Simulation summary

CuAgBr2 (space group P-4m2), neutral Ag-on-Cu antisite, 32-atom cell, from the pure elements
functional: PBEsol
energy of formation: -0.09 eV

C1 Hf3 N2 (space group I4/mmm), neutral O at an interstitial site, 30-atom host supercell, chemical potentials taken from the elemental phases
functional: SevenNet-0 (machine-learned potential)
energy of formation: -0.46 eV

gallium antimonide (space group I-4m2), neutral Sb-site vacancy, +3% biaxial (001) strain, 32-atom supercell, Ga-rich conditions
functional: WC
remark: doubtful: it includes the strain energy of another functional's geometry
energy of formation: 2.71 eV

SnGe3Si8 (space group P1), neutral Si vacancy (site 5 of 8), 24-atom cell, from the pure elements
functional: PBE
energy of formation: 1.72 eV

alpha-PbO2-type titanium dioxide, neutral Ti-site vacancy, 24-atom supercell, O-rich conditions
functional: r2SCAN
energy of formation: 5.94 eV

Ca1 Hf2 Mg1 P4 (space group P4/mmm), neutral Ca-on-Hf antisite defect, 64-atom host supercell, chemical potentials taken from the elemental phases
functional: r2SCAN+D3(BJ)
remark: doubtful
energy of formation: 0.83 eV

Si2CGe (space group P3m1), neutral Ge vacancy (site 2 of 3), 36-atom cell, from the pure elements
functional: AM05
remark: doubtful: it includes the strain energy of another functional's geometry
energy of formation: -2.55 eV

Hg1 In1 (space group R-3m), neutral O at an interstitial site, 32-atom supercell, Hg-rich conditions
functional: PBE
remark: doubtful
energy of formation: -1.70 eV

Be1 Cd1 S1 Se1 (space group Pmm2), neutral F at an interstitial site, 32-atom host supercell, chemical potentials taken from the elemental phases
functional: PBEsol+D3(BJ)
remark: doubtful: it includes the strain energy of another functional's geometry
energy of formation: -2.03 eV

Al1 Cu1 Ti2 (space group Cmmm), neutral Ti-on-Al antisite defect, 32-atom host supercell, chemical potentials taken from the elemental phases
functional: PBEsol
energy of formation: 1.06 eV

P1 V1 Zr1 (space group Pnma), neutral vanadium-site vacancy, 24-atom host supercell, chemical potentials taken from the elemental phases
functional: PET-MAD-S 1.6 (machine-learned potential)
energy of formation: 1.95 eV

Cd1 Se1 Te1 Zn1 (space group R3m), neutral Cd-site vacancy, 28-atom host supercell, chemical potentials taken from the elemental phases
functional: SevenNet-l3i5 (machine-learned potential)
energy of formation: 2.21 eV

Ag1 Cu7 O4 (space group P2/m), neutral Cu-site vacancy (site 2 of 4), 24-atom host supercell, chemical potentials taken from the elemental phases
functional: PBEsol
energy of formation: 0.67 eV

Mo1 S4 Se4 W3 (space group Pmm2), neutral Se-on-W antisite defect (site 3 of 3), 24-atom host supercell, chemical potentials taken from the elemental phases
functional: LDA
remark: doubtful: it includes the strain energy of another functional's geometry
energy of formation: 5.14 eV

C15 ZrMo2 (space group Fd-3m), neutral Mo-on-Zr antisite defect, 24-atom supercell, Zr-rich conditions
functional: AM05
remark: doubtful: it includes the strain energy of another functional's geometry
energy of formation: 2.06 eV

Mo2 N5 Ta1 W2 (space group P3m1), neutral Mo-site vacancy (site 2 of 2), 40-atom host supercell, chemical potentials taken from the elemental phases
functional: PBE
energy of formation: -0.13 eV

Hf3 O8 Zr1 (space group P2/m), neutral Hf-site vacancy (site 2 of 2), 24-atom host supercell, chemical potentials taken from the elemental phases
functional: PBE
energy of formation: 17.01 eV

Cd1 Hg1 S3 Zn1 (space group P3m1), neutral S-site vacancy (next to 3 Cd and 1 Hg), biaxial ε_∥ = +2%, (0001) plane in the ordered lattice's basis, cell size 24 atoms, μ_i at pure-element values
functional: PBE
remark: doubtful
energy of formation: 1.72 eV

Hf1 Se6 Sn2 (space group C2/m), neutral Hf-on-Sn antisite defect, 27-atom host supercell, chemical potentials taken from the elemental phases
functional: MACE-MPA-0+D3(BJ) (machine-learned potential)
energy of formation: -2.75 eV

3R-LaCuO2, neutral La-on-Cu antisite defect, 32-atom host supercell, chemical potentials taken from the elemental phases
functional: PBE
energy of formation: 0.09 eV

Nb1 O8 Ta1 Y2 (space group C2), neutral O-site vacancy (site 2 of 4), 24-atom host supercell, chemical potentials taken from the elemental phases
functional: PBE
energy of formation: 5.71 eV

HfNi4As2 (space group P42/mnm), neutral Hf-on-Ni antisite, 28-atom cell, from the pure elements
functional: PBEsol
energy of formation: 0.40 eV

In2AlGaP3As (space group Amm2), neutral P-on-As antisite, 32-atom cell, from the pure elements
functional: PBEsol
energy of formation: -0.21 eV

WMoSe4 (space group P-6m2), neutral Se vacancy (next to 3 W), 24-atom cell, from the pure elements
functional: PBE+D3(BJ)
energy of formation: 3.20 eV

C1 N4 Nb3 Ta2 (space group Cm), neutral Nb-site vacancy (next to 2 C and 4 N), 30-atom host supercell, chemical potentials taken from the elemental phases
functional: MACE-MPA-0 (machine-learned potential)
energy of formation: 2.80 eV

Co1 Fe9 Pt2 (space group P2/m), neutral Pt-on-Fe antisite defect (site 3 of 6), 24-atom host supercell, chemical potentials taken from the elemental phases
functional: PBEsol
energy of formation: -0.02 eV

willemite-II silicon nitride, neutral Li at an interstitial site, 28-atom supercell, N-rich conditions
functional: LDA
remark: doubtful: it includes the strain energy of another functional's geometry
energy of formation: 3.62 eV

Ge3 Si5 W4 (space group Pm), neutral Si-on-W antisite defect (site 1 of 4), 24-atom host supercell, chemical potentials taken from the elemental phases
functional: SevenNet-0 (machine-learned potential)
energy of formation: 1.85 eV

S4 Ta1 Zr1 (space group P2/m), neutral S-site vacancy (next to 1 Ta and 2 Zr), 24-atom host supercell, chemical potentials taken from the elemental phases
functional: PBE+D3(BJ)
energy of formation: 3.51 eV

As1 Li1 Se2 (space group C2/m), neutral Se-site vacancy (6-fold site), 32-atom host supercell, chemical potentials taken from the elemental phases
functional: PBEsol
energy of formation: 1.12 eV

Si2 Sn1 (space group Cm), neutral Sn-site vacancy, 30-atom supercell, Sn-rich conditions
functional: PET-MAD-S 1.6 (machine-learned potential)
energy of formation: 3.52 eV

N4 Ta1 Ti3 (space group P-3m1), neutral Ta-on-Ti antisite defect (site 2 of 2), 32-atom host supercell, chemical potentials taken from the elemental phases
functional: optB88-vdW
remark: doubtful: it includes the strain energy of another functional's geometry
energy of formation: 1.53 eV